DFT results

crystal; case; method; remark; single-band carrier concentration at 295 K from the absolute value of the mean R_H [×10²² cm⁻³]; Hall mobility at 295 K divided by the mean free path in nm [cm²/Vs]
half-Heusler MgCuSb; r2SCAN-optimized geometry; PBEsol + Boltzmann transport with a constant mean free path; the same calculation in r2SCAN missed its lab check; 3.18; 0.497